Compound; System; Functional; Remark; Adsorption energy penalty vs. the clean surface (positive = weaker binding) [eV]
N2 adsorbed on Ru(0001) precovered with 0.6 cymene per nm²; 1.59 nm² cell, cymene: p-cymene; optB88-vdW//rev-vdW-DF2; "the same calculation in rev-vdW-DF2 missed its lab check on clean surfaces; the clean surface's cell may differ in width"; -0.03
(CH3)2NNH2 on Cp-precovered Rh(111) (1.9 Cp/nm²); supercell area of 1.57 nm²; r2SCAN+rVV10//rev-vdW-DF2; "the same calculation in rev-vdW-DF2 missed its lab check on clean surfaces; the slab's lower magnetic state isn't used; the clean surface's cell may differ in width"; 0.50
CH3CH2I adsorbed on the (110) face of molybdenum with an existing adlayer of 2.3 acac/nm²; 1.75 nm² cell, acac: acetylacetonate; RPBE//rev-vdW-DF2; "the same calculation in rev-vdW-DF2 missed its lab check on clean surfaces; the layer has a lower arrangement that the search missed; the clean surface's cell may differ in width"; 0.91
Ir(Me-amd)(CO)2 adsorbed on Ir(111) precovered with 7.4 Si per nm²; 1.61 nm² cell, Me-amd: N,N'-dimethylacetamidinate; RPBE//rev-vdW-DF2; "the same calculation in rev-vdW-DF2 missed its lab check on clean surfaces; the surface itself rearranges; it binds differently on the clean surface"; 0.10